gas-phase dissociative electron attachment e⁻ + La(OH)(OiPr)2 → La(OH)(OiPr)⁻ + OiPr by PBE0-D3(BJ)//ωB97X-D3(BJ) (remark: not checked against measurements) → thermochemical threshold energy at 0 K 3.95 eV
corundum (alumina), Mo incorporated on the Al sublattice, net magnetization 0 μB (q = +3), 1 μB (q = +2) by DD-r2SCAN (remark: the carrier changes its orbital on the way; such barriers missed their lab check, and real ones can be far lower) → classical capture barrier from the configuration-coordinate curves (hole capture at charge +2) 0.16 eV, Marcus capture barrier (hole capture at charge +2) 0.13 eV
rs-AlN doped with 2.08 cation% Si and 2.08 anion% C, fully relaxed, single Al47SiCN47 SQS by r2SCAN+rVV10 → effective coordination number of Al 6.0, mean bond length of Al 2.019 Å, effective coordination number of Si 5.9, mean bond length of Si 1.959 Å, effective coordination number of N 6.0, mean bond length of N 2.018 Å
gaseous Cu(hfac)2, name: bis(hexafluoroacetylacetonato)copper by G0W0@ωB97X-D3(BJ)//ωB97X-D3(BJ) (remark: not checked against measurements) → binding energy of occupied level 37 (counted from the highest, with levels of like energy grouped) 18.4 eV, binding energy of occupied level 38 (counted from the highest, with levels of like energy grouped) 18.5 eV, binding energy of occupied level 39 (counted from the highest, with levels of like energy grouped) 18.6 eV, binding energy of occupied level 40 (counted from the highest, with levels of like energy grouped) 18.8 eV, binding energy of occupied level 41 (counted from the highest, with levels of like energy grouped) 19.0 eV, binding energy of occupied level 42 (counted from the highest, with levels of like energy grouped) 19.0 eV
hexagonal lanthanum oxide (P-3m1, trigonal), Si-Si pair (Si_La–Si_La), charge 0, atom: Si with 4 O at 1.64 to 1.67 Å, part of the defect by HSE06 ΔSCF on r2SCAN geometries (remark: such values missed their lab check; the frozen core may make Si's shifts 10 to 20% too large) → core-level Si 2p binding-energy shift (relative to Si on La's site at charge +1) -0.41 eV
ceria (CeO2), Bi incorporated on the Ce sublattice by HSE06 → distance from the Bi atom to its nearest neighbour, O (charge +1) 2.26 Å, displacement of the Bi atom from the lattice site (charge +1) 0.00 Å, distance from the Bi atom to its nearest neighbour, O (charge -1) 2.44 Å, displacement of the Bi atom from the lattice site (charge -1) 0.00 Å
gas-phase protolysis SiH3N(CH3)2 + HN(CH3)2 → SiH2(N(CH3)2)2 + H2 by PW6B95-D3(BJ)//ωB97X-D3(BJ) → reaction enthalpy at 298 K -60.3 kJ/mol
V_O–N pair near the monoclinic HfO2(001)/amorphous SiO2 heterointerface, 0.6 Å into the a-SiO2 from interface 1 by HSE06 (remark: one site in one model; shallow levels aren't counted; the defect moves or rebonds away from this site; includes a wider rearrangement of the stack; a more oxidized form may be more stable; its depth differs with its charge) → stable charge with the Fermi level at the VBM of monoclinic HfO2 3 e, stable charge with the Fermi level at the CBM of monoclinic HfO2 -1 e